Relaxed structures from a DFT study of these cases:
- an O vacancy with added SH near the interface of amorphous SiO2 on amorphous InGaZnO4
- an O vacancy near the interface of amorphous SiO2 on amorphous InGaZnO4

They can include metastable forms and reference structures, such as a clean host or a free molecule. Learned potentials proposed many of the starting structures, and made any amorphous part.

A periodic cell (Ga20HIn20O149SSi35Zn20, charge +1), relaxed in r2SCAN:
246
Lattice="11 0 0 0 11 0 0 0 26.3236" pbc="T T T"
O 4.77 10.294 0.048
Si 9.327 10.087 0.126
O 7.634 9.974 0.191
O 6.736 1.897 0.409
O 9.779 0.555 0.471
O 1.558 7.481 0.513
Zn 8.85 2.153 0.611
O 4.658 3.75 0.587
Zn 0.458 5.787 0.587
Ga 6.29 0.163 0.731
O 2.176 2.504 0.738
O 2.123 10.428 0.816
In 5.41 5.804 0.913
O 9.549 6.026 0.989
O 6.633 7.485 1.156
O 10.01 9.038 1.189
In 8.626 7.572 1.885
Ga 0.932 8.718 1.896
Zn 3.016 3.881 1.973
In 1.915 1 2.198
O 9.066 3.231 2.193
O 1.081 4.732 2.191
O 6.061 10.781 2.494
O 4.319 5.412 2.676
Zn 4.638 9.368 2.7
O 2.746 8.452 2.827
Ga 10.714 3.606 2.858
O 10.995 7.473 3.086
O 0.754 10.239 3.145
O 6.02 2.836 3.161
O 0.485 2.019 3.35
O 3.527 10.93 3.34
O 3.166 2.543 3.448
Zn 7.878 2.479 3.475
Zn 3.691 6.989 3.749
O 8.175 8.536 3.671
Ga 5.57 4.507 3.769
Zn 7.429 10.282 3.839
O 7.032 5.621 3.906
Zn 0.827 5.902 3.894
In 5.053 1.205 4.006
Ga 2.27 9.826 4.146
O 8.578 0.814 4.218
O 5.162 8.22 4.278
O 10.392 4.519 4.497
In 10.656 0.596 4.651
In 9.979 8.167 4.778
O 2.441 6.128 4.94
Zn 6.863 7.399 4.863
Ga 2.562 2.203 5.161
O 6.207 10.896 5.281
O 1.757 0.558 5.411
O 4.789 4.569 5.441
In 8.422 4.918 5.354
O 7.316 3.123 5.566
O 2.656 9.004 5.707
O 8.613 6.936 5.844
O 10.522 9.842 5.774
O 4.264 1.882 5.923
Zn 5.079 9.323 5.968
O 0.215 6.996 6.094
In 7.926 1.187 6.338
O 10.108 1.837 6.314
O 1.887 3.545 6.301
Zn 10.877 3.629 6.303
Ga 3.185 4.97 6.276
Ga 1.923 7.507 6.501
Ga 5.667 3.481 6.705
O 6.241 7.96 6.972
In 2.009 10.476 7.25
O 9.471 4.742 7.258
O 3.09 6.391 7.435
Ga 10.006 6.599 7.472
O 6.163 1.82 7.604
O 6.604 4.871 7.645
Zn 10.019 9.811 7.65
O 4.263 10.155 7.555
O 8.14 10.518 7.584
Ga 4.519 0.98 7.66
O 4.027 3.889 7.902
Ga 7.527 8.816 7.974
O 1.587 8.603 8.165
O 2.755 1.252 8.254
Zn 10.374 1.637 8.329
Zn 5.614 6.574 8.252
O 9.226 8.084 8.289
Ga 2.394 3.042 8.411
O 8.509 2.197 8.486
O 0.327 10.97 8.461
Ga 7.972 3.996 8.586
O 0.406 6.132 8.741
O 0.562 3.22 8.758
Ga 6.877 1.423 9.387
In 2.291 6.958 9.378
O 4.339 7.656 9.453
Ga 10.802 4.667 9.63
O 5.055 0.724 9.67
O 6.851 9.049 9.7
In 4.776 9.636 9.687
Zn 4.856 4.056 9.821
O 8.968 4.977 9.821
Zn 0.887 9.629 9.95
O 6.644 3.256 9.96
O 3.115 3.07 10.239
O 6.278 6.126 10.281
O 3.499 5.577 10.634
O 2.851 10.104 10.702
O 10.283 10.32 10.844
O 7.612 0.624 10.908
In 3.077 1.125 10.855
Ga 7.969 6.034 10.974
O 1.41 8.019 11.071
In 8.344 9.597 11.058
Ga 4.796 6.799 11.17
O 0.509 4.958 11.325
O 9.685 2.5 11.413
Zn 2.356 4.265 11.553
O 9.017 7.443 11.559
Ga 10.515 0.897 11.789
O 1.226 1.59 11.904
In 7.653 2.543 11.868
O 4.761 8.468 12.045
In 0.237 6.899 12.341
O 5.621 2.51 12.446
Zn 10.46 3.861 12.598
In 2.678 9.014 12.682
S 7.759 4.841 12.85
O 3.541 0.961 12.956
O 7.566 9.276 13.118
O 4.606 5.763 13.259
O 9.843 0.012 13.373
O 2.209 6.913 13.395
O 5.934 0.077 13.549
Si 5.004 1.41 13.503
O 2.492 4.181 13.476
Zn 8.643 7.732 13.54
Ga 5.706 9.177 13.521
O 10.418 5.554 13.726
O 10.485 8.384 13.686
O 1.34 10.263 13.749
In 1.825 1.872 13.941
Si 3.075 5.65 13.942
Zn 7.883 0.122 13.976
H 5.494 6.74 13.96
O 8.158 2.046 14.127
O 10.806 2.651 14.084
In 5.696 4.031 14.133
Si 10.811 9.906 14.127
O 6.185 7.374 14.412
O 4.049 9.231 14.491
O 4.884 2.28 14.843
Si 9.46 2.544 14.993
Si 9.783 5.483 15.204
O 8.546 6.64 15.28
O 3.356 5.682 15.541
O 9.155 4.045 15.555
O 6.366 5.075 15.737
Si 6.926 6.538 15.685
O 10.336 10.038 15.69
O 2.025 1.97 15.921
Si 4.041 9.686 16.072
O 9.764 1.567 16.244
O 10.931 5.846 16.246
O 5.393 10.564 16.234
O 7.885 10.821 16.405
O 2.729 10.501 16.495
Si 9.504 0.029 16.659
O 6.637 7.36 17.028
Si 2.422 0.991 17.113
O 4.301 3.741 17.055
Si 3.516 5.135 17.066
O 4.222 8.442 17.07
Si 6.489 0.206 17.216
O 6.258 1.8 17.358
O 2.019 4.985 17.673
Si 0.511 5.574 17.717
Si 4.906 2.532 17.925
Si 5.244 7.494 17.885
O 3.741 1.412 17.978
O 4.425 6.112 17.997
O 1.225 0.908 18.194
O 9.879 10.76 18.194
O 0.528 7.047 18.382
O 10.53 4.577 18.529
O 6.47 10.544 18.691
Si 10.893 0.708 19.058
O 10.058 2.075 19.291
O 5.751 8.095 19.303
O 5.325 3.102 19.388
O 2.603 8.129 19.648
Si 10.313 3.582 19.788
Si 1.161 7.403 19.808
Si 5.882 9.623 19.886
O 4.358 9.985 20.315
O 3.108 3.986 20.425
O 0.267 0.037 20.467
O 1.369 6.032 20.621
O 0.183 8.407 20.605
O 0.64 3.522 20.692
Si 4.693 3.855 20.659
O 9.09 4.113 20.728
O 5.232 5.377 20.851
Si 3.349 8.864 20.894
Si 1.777 4.558 21.112
O 6.749 9.785 21.229
Si 0.628 9.764 21.382
O 2.209 9.644 21.736
O 4.083 7.699 21.768
O 4.976 3.016 22.009
Si 5.025 6.416 22.076
Si 8.824 3.966 22.318
O 6.508 6.938 22.409
O 7.539 3.039 22.579
O 1.942 4.668 22.707
O 10.846 9.872 22.768
Si 6.761 10.364 22.767
O 6.07 0.826 22.851
O 8.919 8.051 22.861
Si 6.101 2.424 23.001
O 10.168 3.415 23.021
O 8.562 5.414 23.069
O 8.337 10.614 23.1
Si 7.868 6.895 23.239
O 4.383 5.569 23.331
Si 9.444 9.493 23.431
O 6.099 9.353 23.817
Si 2.937 5.054 23.904
O 5.747 2.86 24.525
Si 10.588 3.43 24.592
O 2.363 6.35 24.709
O 0.76 2.345 24.83
O 2.99 3.704 24.816
O 7.578 6.942 24.845
O 9.699 9.432 25.015
O 3.01 0.924 25.133
O 2.84 9.086 25.071
O 10.922 4.923 25.181
O 9.152 3.161 25.341
Si 2.267 2.369 25.441
In 8.715 5.264 25.62
In 6.182 8.467 25.636
Si 2.756 7.574 25.7
Si 3.166 10.472 25.894
Si 5.951 3.208 26.091
O 4.31 7.277 26.176
O 6.879 4.552 26.29

A periodic cell (Ga20HIn20O149SSi35Zn20, charge +2, net moment 1 μB), relaxed in r2SCAN:
246
Lattice="11 0 0 0 11 0 0 0 26.3236" pbc="T T T"
O 6.89 4.557 0.028
Si 9.327 10.092 0.133
O 4.74 10.284 0.087
O 7.633 9.98 0.19
O 6.717 1.9 0.404
O 9.78 0.553 0.514
O 1.546 7.477 0.509
Zn 8.833 2.146 0.571
O 4.644 3.77 0.578
Zn 0.456 5.786 0.554
Ga 6.278 0.163 0.715
O 2.157 2.503 0.713
O 2.089 10.417 0.797
In 5.401 5.818 0.923
O 9.552 6.007 1.002
O 6.635 7.492 1.163
O 9.999 9.03 1.195
Zn 3.011 3.873 1.938
In 8.627 7.561 1.885
Ga 0.912 8.723 1.878
In 1.888 1.001 2.165
O 9.054 3.2 2.177
O 1.067 4.724 2.178
O 6.046 10.798 2.485
Zn 4.587 9.383 2.624
O 4.284 5.426 2.675
Ga 10.691 3.606 2.835
O 2.69 8.456 2.824
O 10.973 7.471 3.094
O 0.732 10.262 3.115
O 6.009 2.854 3.154
O 3.498 10.929 3.314
O 0.5 2.047 3.377
Zn 7.856 2.449 3.442
O 3.166 2.544 3.426
Zn 3.647 7.004 3.741
O 8.161 8.51 3.693
Ga 5.527 4.513 3.76
Zn 0.822 5.889 3.838
Zn 7.389 10.254 3.819
O 6.99 5.635 3.92
In 5.023 1.213 3.963
Ga 2.238 9.837 4.141
O 8.554 0.785 4.207
O 5.121 8.249 4.209
O 10.343 4.517 4.481
In 10.635 0.567 4.582
Zn 6.808 7.411 4.84
In 9.96 8.117 4.794
O 2.384 6.145 4.96
Ga 2.529 2.188 5.127
In 8.366 4.911 5.335
O 6.176 10.912 5.264
O 1.75 0.534 5.393
O 4.741 4.583 5.432
O 7.277 3.1 5.572
O 2.659 8.988 5.694
O 10.646 9.791 5.711
O 4.247 1.901 5.9
O 8.607 6.929 5.907
Zn 5.014 9.346 5.909
Zn 10.813 3.534 6.216
Ga 3.113 4.926 6.249
O 0.18 7.005 6.185
In 7.86 1.138 6.314
O 10.078 1.719 6.328
O 1.817 3.521 6.261
Ga 1.913 7.503 6.508
Ga 5.615 3.447 6.668
O 6.135 7.915 6.852
O 9.421 4.636 7.226
In 2 10.448 7.238
O 8.157 10.228 7.346
O 3.159 6.383 7.42
Ga 9.949 6.472 7.474
Zn 10.01 10.088 7.471
Ga 4.464 0.962 7.631
O 6.124 1.763 7.587
O 6.521 4.866 7.623
O 4.25 10.136 7.556
O 3.958 3.873 7.878
Zn 5.244 6.526 7.932
Ga 7.428 8.64 7.944
O 2.71 1.237 8.196
O 1.606 8.578 8.174
Zn 10.351 1.665 8.371
O 8.455 2.14 8.444
Ga 2.363 3.004 8.441
Ga 7.94 3.975 8.526
O 0.316 10.956 8.481
O 8.731 7.422 8.595
O 0.542 3.184 8.822
O 0.383 6.096 8.759
Ga 6.765 1.443 9.384
In 2.285 6.96 9.406
O 4.381 7.643 9.424
O 4.984 0.732 9.679
Ga 10.799 4.639 9.687
O 6.854 9.126 9.652
In 4.744 9.642 9.727
Zn 4.818 4.1 9.796
O 6.591 3.291 9.87
O 8.953 4.854 9.866
Zn 0.916 9.679 10.015
O 3.097 3.064 10.244
Ga 8.185 6.543 10.23
O 6.43 6.122 10.495
O 3.572 5.588 10.61
O 7.631 0.726 10.841
O 2.82 10.157 10.752
O 10.331 10.421 10.907
In 3.137 1.165 11.002
In 8.362 9.747 10.997
O 1.405 8.008 11.078
Ga 4.888 6.843 11.151
O 0.526 4.99 11.367
Zn 2.386 4.316 11.536
O 9.099 7.514 11.477
O 9.671 2.524 11.568
In 7.615 2.716 11.714
Ga 10.577 0.943 11.925
O 1.257 1.701 12.033
O 4.772 8.556 11.987
O 5.655 2.393 12.282
In 0.15 6.952 12.366
Zn 10.53 3.872 12.643
In 2.695 8.969 12.72
S 7.534 4.944 12.869
O 7.586 9.405 12.926
O 3.566 1.062 13.096
O 4.569 5.995 13.152
O 2.124 6.905 13.441
Zn 8.427 7.704 13.41
O 9.856 0.083 13.483
Si 5.096 1.483 13.485
O 2.547 4.24 13.464
Ga 5.758 9.184 13.51
O 5.955 0.099 13.624
O 10.159 5.537 13.69
H 5.25 6.425 13.72
O 10.297 8.364 13.71
O 1.281 10.117 13.715
Zn 7.894 0.172 13.905
In 1.944 2.121 14.029
Si 3.095 5.705 13.96
O 10.862 2.758 14.207
Si 10.761 9.852 14.162
O 6.496 7.559 14.338
O 8.169 2.111 14.358
O 4.094 9.22 14.5
O 5.092 2.339 14.84
In 6.64 3.606 14.941
Si 9.565 2.557 15.137
Si 9.756 5.518 15.267
O 3.445 5.738 15.528
O 8.615 6.675 15.478
O 9.079 4.061 15.644
Si 6.972 6.771 15.706
O 10.345 10.005 15.739
O 6.338 5.329 15.879
O 2.098 2.158 16.009
Si 4.057 9.754 16.059
O 0.061 5.723 16.158
O 9.88 1.552 16.34
O 5.425 10.601 16.27
O 2.765 10.648 16.386
O 7.928 10.868 16.491
Si 9.549 0.002 16.725
O 6.592 7.634 17.003
Si 2.468 1.079 17.126
O 4.428 3.798 17.067
Si 3.622 5.191 17.053
O 4.13 8.551 17.125
Si 6.514 0.248 17.252
O 6.31 1.876 17.326
O 2.124 4.998 17.653
Si 0.605 5.553 17.674
Si 5.219 7.628 17.89
O 3.795 1.457 18.005
Si 4.953 2.575 17.969
O 4.485 6.197 17.986
O 1.275 0.932 18.198
O 0.578 7.041 18.308
O 9.95 10.735 18.251
O 10.612 4.562 18.485
O 6.432 10.667 18.755
Si 10.953 0.723 19.081
O 10.098 2.084 19.287
O 5.731 8.188 19.323
O 5.38 3.118 19.429
O 2.616 8.148 19.64
Si 10.363 3.595 19.768
Si 1.166 7.427 19.756
Si 5.857 9.703 19.93
O 3.147 4.056 20.401
O 4.331 10.031 20.376
O 0.346 0.079 20.494
O 0.177 8.444 20.529
O 1.347 6.056 20.582
O 0.686 3.534 20.677
Si 4.72 3.885 20.683
O 9.132 4.141 20.69
O 5.293 5.39 20.879
Si 3.346 8.864 20.91
Si 1.8 4.6 21.088
O 6.739 9.84 21.264
Si 0.631 9.762 21.373
O 4.083 7.691 21.766
O 2.193 9.593 21.774
O 4.953 3.032 22.031
Si 5.043 6.433 22.093
Si 8.832 3.988 22.275
O 6.507 6.989 22.44
O 7.534 3.071 22.52
O 1.963 4.712 22.682
O 10.827 9.876 22.745
Si 6.754 10.4 22.806
O 6.074 0.865 22.899
O 8.921 8.069 22.876
Si 6.11 2.464 23.003
O 10.164 3.423 22.993
O 8.567 5.429 23.036
O 8.33 10.633 23.146
Si 7.88 6.904 23.241
O 4.402 5.581 23.347
Si 9.444 9.51 23.442
Si 2.952 5.053 23.897
O 6.073 9.393 23.851
O 5.785 2.932 24.524
Si 10.574 3.426 24.564
O 2.371 6.325 24.733
O 0.744 2.34 24.807
O 2.988 3.684 24.784
O 7.593 6.934 24.852
O 9.723 9.453 25.024
O 3 0.912 25.124
O 2.833 9.075 25.063
O 10.905 4.916 25.167
O 9.134 3.156 25.31
Si 2.253 2.36 25.413
In 8.711 5.256 25.626
In 6.19 8.458 25.635
Si 2.752 7.567 25.701
Si 3.147 10.461 25.885
Si 5.951 3.229 26.1
O 4.306 7.29 26.194

A periodic cell (Ga20HIn20O149SSi35Zn20, charge +2, net moment 1 μB), relaxed in r2SCAN:
246
Lattice="11 0 0 0 11 0 0 0 26.3236" pbc="T T T"
Si 9.306 10.082 0.13
O 4.747 10.29 0.078
O 7.617 9.973 0.232
O 9.773 0.556 0.423
O 6.72 1.897 0.355
O 4.647 3.75 0.539
O 1.569 7.485 0.51
Zn 8.845 2.153 0.555
Zn 0.462 5.804 0.57
Ga 6.271 0.174 0.728
O 2.17 2.504 0.73
O 2.095 10.418 0.812
In 5.416 5.795 0.896
O 9.556 6.035 0.993
O 6.639 7.474 1.157
O 10.014 9.056 1.202
In 8.628 7.583 1.884
Ga 0.944 8.75 1.876
Zn 3.033 3.884 1.951
O 9.096 3.227 2.146
In 1.91 1.007 2.195
O 1.099 4.74 2.172
O 6.058 10.827 2.503
O 4.336 5.418 2.669
Zn 4.633 9.405 2.684
Ga 10.734 3.613 2.832
O 2.759 8.476 2.822
O 0.023 7.492 3.08
O 0.761 10.266 3.146
O 6.048 2.868 3.175
O 3.519 10.961 3.344
O 0.511 2.045 3.374
Zn 7.9 2.481 3.415
O 3.189 2.579 3.456
Zn 3.715 7.013 3.726
O 8.19 8.569 3.666
Ga 5.592 4.539 3.773
Zn 7.434 10.312 3.834
O 7.056 5.655 3.88
Zn 0.865 5.916 3.852
In 5.05 1.242 4
Ga 2.272 9.837 4.144
O 8.59 0.848 4.215
O 5.175 8.256 4.266
O 10.413 4.532 4.476
In 10.666 0.618 4.666
Zn 6.877 7.433 4.841
In 9.994 8.166 4.765
O 2.461 6.154 4.927
Ga 2.567 2.233 5.161
In 8.461 4.955 5.307
O 6.215 10.947 5.284
O 1.763 0.597 5.44
O 4.833 4.637 5.463
O 7.332 3.192 5.606
O 2.679 9.028 5.707
O 10.589 9.835 5.744
O 8.617 6.96 5.84
O 4.277 1.935 5.928
Zn 5.082 9.358 5.951
O 0.222 6.982 6.099
In 7.904 1.225 6.323
O 10.088 1.87 6.332
O 1.897 3.58 6.324
Zn 10.881 3.649 6.277
Ga 3.206 5.011 6.267
Ga 1.926 7.529 6.479
Ga 5.707 3.545 6.722
O 6.263 8.007 6.959
O 9.476 4.769 7.261
In 2.041 10.5 7.262
O 3.088 6.422 7.434
Ga 10.043 6.612 7.498
O 4.279 10.215 7.536
O 8.21 10.538 7.509
Ga 4.546 1.041 7.643
O 6.189 1.898 7.636
Zn 10.065 9.813 7.599
O 6.603 4.895 7.765
O 4.037 3.933 7.912
Ga 7.565 8.864 7.934
O 1.557 8.612 8.133
O 2.772 1.308 8.275
Zn 10.358 1.655 8.332
Zn 5.669 6.633 8.25
O 9.248 8.099 8.297
O 0.331 0 8.441
Ga 2.395 3.104 8.384
O 8.509 2.248 8.586
Ga 8.061 4.055 8.58
O 0.575 3.221 8.81
O 0.437 6.154 8.798
In 2.33 7.02 9.374
O 4.385 7.717 9.416
Ga 6.855 1.545 9.469
O 5.063 0.79 9.645
O 6.891 9.163 9.65
Ga 10.896 4.68 9.705
In 4.809 9.709 9.665
Zn 4.861 4.128 9.788
O 9.057 4.984 9.86
Zn 0.835 9.624 9.896
O 6.611 3.322 10.135
O 3.103 3.125 10.262
O 6.394 6.29 10.314
O 2.754 10.112 10.45
O 3.609 5.646 10.638
In 3.01 1.132 10.678
Ga 8.102 6.145 10.924
O 10.293 10.391 10.859
O 7.542 0.727 11.022
In 8.342 9.705 11.026
Ga 4.87 6.941 11.137
O 1.428 8.055 11.095
O 0.647 4.963 11.408
O 9.715 2.515 11.531
Zn 2.523 4.345 11.626
O 9.119 7.524 11.576
Ga 10.557 0.912 11.864
In 7.637 2.607 12.026
O 4.815 8.652 11.968
O 1.323 1.516 12.085
In 0.205 6.956 12.351
O 3.831 0.377 12.482
In 2.755 9.23 12.547
Zn 10.703 3.76 12.637
S 7.671 5.004 12.821
O 5.621 2.519 12.922
O 7.593 9.383 13.014
O 4.632 6.215 13.164
O 9.925 0.007 13.449
Si 4.871 1.139 13.439
O 2.949 4.384 13.544
O 2.114 7.049 13.466
O 10.193 5.485 13.617
Zn 8.555 7.798 13.571
Ga 5.74 9.178 13.566
H 5.339 6.723 13.694
O 10.453 8.354 13.786
O 5.976 0.057 13.887
O 1.367 10.238 13.878
Zn 7.942 0.127 13.976
Si 3.161 5.964 13.959
O 8.252 2.032 14.107
In 1.772 1.448 14.172
O 10.913 2.651 14.201
Si 10.813 9.861 14.226
O 6.361 7.537 14.386
O 4.027 9.199 14.505
O 3.933 1.808 14.613
In 4.875 3.721 14.579
Si 9.513 2.516 15.031
Si 9.718 5.435 15.181
O 8.5 6.55 15.305
O 6.219 5.018 15.353
Si 6.841 6.47 15.542
O 9.122 4 15.571
O 3.486 5.855 15.557
O 10.327 10.014 15.777
O 10.957 5.789 16.128
Si 4.008 9.562 16.107
O 1.652 1.74 16.157
O 9.725 1.538 16.293
O 5.356 10.404 16.378
O 7.854 10.806 16.44
O 2.725 10.389 16.602
Si 9.467 0.007 16.725
O 4.265 3.715 16.812
O 6.569 7.079 17.004
O 4.175 8.25 17.023
Si 3.503 5.178 17.051
Si 6.454 0.174 17.234
O 6.115 1.778 17.188
Si 2.307 0.824 17.279
O 2.004 4.942 17.562
Si 0.489 5.545 17.633
Si 4.819 2.522 17.854
Si 5.241 7.391 17.883
O 3.636 1.458 17.994
O 4.413 5.999 18.094
O 0.529 7.015 18.294
O 9.81 10.727 18.26
O 1.266 0.611 18.489
O 10.527 4.545 18.456
O 6.48 10.661 18.764
Si 10.816 0.626 19.183
O 5.262 3.214 19.234
O 5.796 8.126 19.213
O 10.073 2.06 19.254
O 2.583 8.104 19.58
Si 10.322 3.57 19.742
Si 1.136 7.388 19.737
Si 5.879 9.631 19.872
O 4.336 9.961 20.245
O 3.113 4.014 20.426
O 0.158 8.395 20.526
O 0.658 3.506 20.632
Si 4.702 3.884 20.604
O 1.334 6.018 20.554
O 0.011 0.012 20.651
O 9.111 4.113 20.686
O 5.259 5.392 20.814
Si 3.316 8.853 20.827
Si 1.759 4.565 21.09
O 6.713 9.745 21.235
Si 0.57 9.703 21.408
O 2.175 9.651 21.646
O 4.052 7.69 21.705
O 5.048 2.977 21.888
Si 4.996 6.416 22.047
Si 8.839 3.958 22.279
O 6.458 6.949 22.426
O 7.584 2.99 22.524
O 1.887 4.691 22.685
O 6.099 0.813 22.841
O 8.884 8.004 22.846
Si 6.788 10.349 22.763
Si 6.134 2.413 22.948
O 10.896 9.676 22.853
O 10.194 3.439 22.986
O 8.516 5.387 23.027
O 8.381 10.575 23.041
Si 7.83 6.86 23.231
O 4.338 5.542 23.269
Si 9.433 9.42 23.442
O 6.135 9.367 23.843
Si 2.901 5.048 23.88
O 5.755 2.895 24.456
Si 10.583 3.438 24.566
O 2.362 6.344 24.704
O 0.74 2.341 24.826
O 2.966 3.689 24.777
O 7.558 6.906 24.839
O 9.617 9.37 25.034
O 2.995 0.915 25.134
O 2.842 9.082 25.065
O 10.915 4.925 25.174
O 9.136 3.169 25.292
Si 2.249 2.362 25.43
In 8.717 5.263 25.63
In 6.195 8.459 25.645
Si 2.762 7.569 25.691
Si 3.15 10.464 25.896
Si 5.941 3.212 26.037
O 4.319 7.27 26.159
O 6.879 4.542 26.276

A periodic cell (Ga20HIn20O149SSi35Zn20, charge +2, net moment 1 μB), relaxed in r2SCAN:
246
Lattice="11 0 0 0 11 0 0 0 26.3236" pbc="T T T"
Si 9.322 10.1 0.119
O 4.732 10.29 0.11
O 7.628 9.984 0.194
O 6.72 1.909 0.39
O 9.772 0.566 0.478
O 1.562 7.481 0.512
Zn 8.84 2.164 0.591
O 4.642 3.766 0.574
Zn 0.459 5.798 0.57
Ga 6.282 0.176 0.717
O 2.156 2.505 0.732
O 2.071 10.411 0.812
In 5.414 5.817 0.906
O 9.552 6.032 0.998
O 6.634 7.5 1.169
O 10.015 9.052 1.182
Zn 3.031 3.889 1.945
In 8.634 7.588 1.883
Ga 0.938 8.753 1.864
In 1.898 1.009 2.186
O 9.1 3.228 2.184
O 1.102 4.748 2.183
O 6.071 10.831 2.492
Zn 4.636 9.409 2.638
O 4.333 5.436 2.676
O 2.75 8.478 2.811
Ga 10.741 3.621 2.853
O 0.016 7.502 3.079
O 6.056 2.88 3.171
O 0.751 10.264 3.157
O 3.522 10.964 3.315
O 0.534 2.058 3.4
O 3.204 2.58 3.443
Zn 7.904 2.488 3.46
Zn 3.714 7.026 3.721
O 8.204 8.575 3.671
Ga 5.593 4.549 3.762
Zn 7.439 10.319 3.82
O 7.055 5.666 3.897
Zn 0.858 5.931 3.859
In 5.05 1.25 3.975
Ga 2.285 9.839 4.126
O 8.599 0.838 4.23
O 5.174 8.274 4.23
O 10.415 4.545 4.491
In 10.673 0.611 4.664
Zn 6.885 7.452 4.824
In 10.015 8.196 4.771
O 2.46 6.165 4.937
Ga 2.557 2.232 5.135
In 8.454 4.955 5.318
O 6.217 10.963 5.266
O 1.777 0.586 5.423
O 4.829 4.634 5.45
O 7.341 3.17 5.595
O 2.692 9.039 5.696
O 8.655 6.963 5.843
O 10.563 9.856 5.796
O 4.272 1.941 5.92
Zn 5.091 9.398 5.906
O 0.26 7.023 6.105
Ga 3.188 4.97 6.238
In 7.923 1.203 6.339
O 10.112 1.851 6.33
O 1.886 3.572 6.29
Zn 10.873 3.644 6.287
Ga 1.977 7.53 6.479
Ga 5.696 3.507 6.689
O 6.25 8.007 6.878
In 2.021 10.498 7.241
O 9.466 4.766 7.261
O 3.236 6.431 7.395
Ga 10.031 6.615 7.455
O 4.285 10.213 7.526
Ga 4.528 1.04 7.638
O 6.177 1.867 7.622
O 8.137 10.509 7.571
O 6.549 4.896 7.717
Zn 10.013 9.824 7.656
O 4.017 3.923 7.9
Zn 5.349 6.586 7.895
Ga 7.528 8.792 7.954
O 1.651 8.604 8.159
O 2.772 1.278 8.294
Zn 10.382 1.644 8.324
O 9.233 8.077 8.304
Ga 2.411 3.076 8.427
O 8.517 2.231 8.511
O 0.345 10.97 8.461
Ga 7.991 4.04 8.589
O 0.475 6.123 8.718
O 0.583 3.211 8.778
O 4.408 7.705 9.345
Ga 6.895 1.475 9.417
In 2.326 6.984 9.379
Ga 10.866 4.676 9.637
In 4.796 9.704 9.622
O 5.075 0.773 9.679
O 6.852 9.047 9.684
Zn 4.912 4.129 9.786
O 9.035 4.97 9.836
Zn 0.906 9.636 9.947
O 6.666 3.281 10.043
O 3.152 3.123 10.261
O 6.388 6.076 10.418
O 3.596 5.662 10.645
O 2.876 10.101 10.668
In 3.05 1.144 10.784
O 10.271 10.321 10.804
O 7.621 0.666 10.947
Ga 8.114 6.101 10.95
Ga 4.915 6.933 10.994
In 8.335 9.619 11.034
O 1.437 8.026 11.087
O 0.599 4.969 11.329
O 9.681 2.529 11.477
Zn 2.497 4.339 11.599
O 9.132 7.477 11.568
Ga 10.47 0.884 11.757
O 1.201 1.537 11.892
In 7.649 2.575 11.947
O 4.773 8.432 12.064
In 0.234 6.895 12.342
Zn 10.739 3.746 12.595
O 5.682 2.578 12.744
In 2.72 9.009 12.669
O 3.564 0.909 12.86
S 7.66 4.964 12.872
O 7.6 9.276 13.045
O 2.204 6.921 13.434
O 9.858 10.98 13.363
Si 4.984 1.305 13.541
O 2.453 4.218 13.514
O 4.606 5.614 13.497
O 10.227 5.484 13.632
Zn 8.627 7.745 13.581
Ga 5.746 9.065 13.577
O 5.935 10.998 13.551
O 10.511 8.345 13.733
O 1.342 10.261 13.781
Zn 7.883 0.091 13.934
H 5.187 6.346 13.858
In 1.773 1.534 13.953
O 8.171 2.015 14.127
O 10.845 2.588 14.12
Si 2.989 5.649 14.056
Si 10.8 9.877 14.149
O 6.304 7.442 14.436
O 4.031 9.207 14.493
In 5.522 3.797 14.619
O 4.697 1.988 14.97
Si 9.479 2.501 14.996
Si 9.768 5.435 15.199
O 8.599 6.626 15.342
O 9.12 4.001 15.524
O 3.243 5.723 15.649
Si 6.946 6.6 15.678
O 10.319 10.024 15.702
O 6.443 5.101 15.766
O 1.959 1.878 15.906
Si 4.032 9.623 16.087
O 0.023 5.703 16.153
O 9.75 1.541 16.262
O 5.387 10.489 16.268
O 7.866 10.802 16.42
O 2.73 10.448 16.531
Si 9.48 0.005 16.681
O 4.343 3.743 16.955
Si 2.387 0.94 17.123
Si 3.489 5.12 17.138
O 6.643 7.322 17.081
O 4.207 8.355 17.056
Si 6.47 0.172 17.232
O 6.222 1.778 17.336
Si 0.511 5.504 17.686
O 2.014 4.88 17.754
Si 4.878 2.518 17.911
Si 5.244 7.455 17.913
O 3.689 1.44 17.972
O 4.425 6.064 18.06
O 1.2 0.861 18.208
O 9.851 10.733 18.212
O 0.532 6.998 18.301
O 10.481 4.552 18.485
O 6.449 10.554 18.722
Si 10.861 0.692 19.072
O 10.03 2.065 19.276
O 5.273 3.137 19.348
O 5.73 8.091 19.32
O 2.575 8.096 19.606
Si 1.121 7.391 19.747
Si 10.288 3.573 19.767
Si 5.848 9.619 19.904
O 4.313 9.968 20.297
O 3.098 4.044 20.439
O 0.228 0.048 20.491
O 0.137 8.42 20.504
O 0.632 3.518 20.648
O 1.291 6.037 20.599
Si 4.68 3.871 20.655
O 9.077 4.113 20.713
O 5.268 5.371 20.851
Si 3.311 8.831 20.861
Si 1.738 4.577 21.102
O 6.699 9.783 21.253
Si 0.587 9.737 21.352
O 4.048 7.671 21.737
O 2.165 9.595 21.704
O 4.966 2.997 21.978
Si 5.005 6.408 22.07
Si 8.808 3.966 22.303
O 6.466 6.956 22.444
O 7.528 3.03 22.558
O 1.886 4.685 22.7
O 10.822 9.818 22.747
Si 6.736 10.37 22.786
O 6.05 0.832 22.874
O 8.886 8.043 22.863
Si 6.088 2.431 22.991
O 10.157 3.422 23.005
O 8.531 5.408 23.056
O 8.318 10.608 23.098
Si 7.842 6.885 23.244
O 4.347 5.545 23.304
Si 9.42 9.482 23.426
O 6.069 9.376 23.849
Si 2.903 5.044 23.89
O 5.734 2.897 24.508
Si 10.57 3.429 24.578
O 2.356 6.337 24.716
O 0.731 2.335 24.826
O 2.962 3.687 24.794
O 7.571 6.933 24.855
O 9.685 9.441 25.01
O 2.988 0.911 25.145
O 2.835 9.081 25.071
O 10.909 4.918 25.179
O 9.129 3.167 25.321
Si 2.24 2.36 25.431
In 8.713 5.267 25.629
In 6.187 8.463 25.643
Si 2.756 7.566 25.694
Si 3.139 10.461 25.904
Si 5.937 3.223 26.077
O 4.313 7.278 26.168
O 6.875 4.556 26.302
